compound & space group & functional & lattice constant a [Å] & lattice parameter c [Å] & ρ_calc [g/cm3] & average nearest-neighbor distance [Å] \\
\hline
HfSSe₇Sn₃ & P3m1 & r2SCAN+D3(BJ) & 3.785 & 24.77 & 6.047 & 2.678 \\
Ni₈W & I4/mmm & r²SCAN & 7.461 & 3.535 & 11.03 & 2.480 \\